Calculated properties

compound; symmetry; case; theory; remark; result
TaNiB; Cmcm; r2SCAN structure, axes c < a < b; LAK + Boltzmann transport with a constant mean free path; "the same calculation in r2SCAN missed its lab check; so anisotropic that a polycrystal's value can lie far from the mean"; "effective carrier density derived from the magnitude of the averaged Hall coefficient at 295 K 3.19 ×10²² cm⁻³; 295 K Hall mobility per nm of MFP 1.15 cm² V⁻¹ s⁻¹"
LaNiSi; I41md; r2SCAN structure; r2SCAN + spin-orbit coupling + Boltzmann transport with a constant mean free path; the same calculation in r2SCAN missed its lab check; "effective carrier density derived from the magnitude of the averaged Hall coefficient at 295 K 3.20 ×10²² cm⁻³; 295 K Hall mobility per nm of MFP 0.942 cm² V⁻¹ s⁻¹"
Y2BiO2; I4/mmm; r2SCAN structure; HSE06 + Boltzmann transport with a constant mean free path; "the same calculation in r2SCAN missed its lab check; may not be converged; so anisotropic that a polycrystal's value can lie far from the mean; numerically unsure, as it hardly conducts in one direction"; effective carrier density derived from the magnitude of the averaged Hall coefficient at 295 K 1.91 ×10²² cm⁻³
dhcp La; -; at the r2SCAN equilibrium geometry; PBEsol + Boltzmann transport with a constant mean free path; "the same calculation in r2SCAN missed its lab check; the structure isn't fully relaxed; the lattice has imaginary phonons at 295 K in one or more functionals"; "effective carrier density derived from the magnitude of the averaged Hall coefficient at 295 K 1.56 ×10²² cm⁻³; 295 K Hall mobility per nm of MFP 3.27 cm² V⁻¹ s⁻¹"